Q: What does SOGGA11 give for the Cr_Sc defect in thortveitite (scandium disilicate) [#12] (site fraction 1/8)?
A: The calculated widest gap near the Fermi level is 2.107 eV and the calculated gap between filled and empty levels is 2.107 eV.

Task: estimate the HSE result for a (001)-oriented NaFeGe2O6 pyroxene surface (5.3 Å thick layer) (remark: not the ground state).
Answer: ionization potential 7.46 eV

Q: What does GGA-PBEsol give for MnFe5Ni6 [#123]?
A: The bulk modulus is 205 GPa.

Q: What does r²SCAN give for Ta substituting for Mo (site 2 of 2) in MoN [P63/mmc] (1 in 16)?
A: The density of states within about 0.4 eV of the Fermi level is 0.362 states/eV per atom.